Simulation summary

At the HSE06 hybrid DFT level, the (001) surface of BaCaV2O7 (space group Pnma, orthorhombic) (O termination above O and O, from the bulk band edges) shows a conduction band minimum below the vacuum level of 3.6 eV.